First-principles data

According to RPBE//r2SCAN+rVV10, the etch step (*O)3Si(OH) + HF(g) + H2O(g) → (*O)2SiF(OH) + *OH + H2O(g) (HF breaking the Si-O back bond, with H2O as the proton's relay) on α-quartz SiO₂(101̄0) with 7.6 vicinal silanols per nm² (1.31 nm² cell) (remark: not checked against measurements; a better way to the gas may need less) has a desorption energy of the gaseous product of 0.03 eV.
At the r2SCAN+rVV10 level, the etch step *TiI + *I → TiI2(g) (the Ti is an adatom, and takes I from the terrace) on Ti(0001) with 3.4 I per nm² on its terrace (1.19 nm² cell) (remark: not checked against measurements; r2SCAN+rVV10's magnetism here may be an artefact; the open-shell product is less sure; the product is barely a minimum) shows a desorption energy of the gaseous product of 4.97 eV.
At the rev-vdW-DF2//r2SCAN+rVV10 level, the etch step (*Ge)GeBr3 + Br(g) → *Ge• + GeBr4(g) (Br• breaking the last Ge-Ge back bond; once the site has reacted with 2 HBr) on Ge(100)-(2×1), with one H on each dimer atom (1.28 nm² cell) (remark: not checked against measurements; a structure isn't fully relaxed; its electronic state is in doubt) shows a desorption energy of the gaseous product of 0.45 eV.
According to r2SCAN+rVV10, the etch step *NbF3 + *F → NbF4(g) (the Nb is an adatom, and takes F from the terrace) on Nb(110) with 0.8 F/nm² on the terrace (1.23 nm² cell) (remark: not checked against measurements; the open-shell product is less sure) has a desorption energy of the gaseous product of 3.81 eV.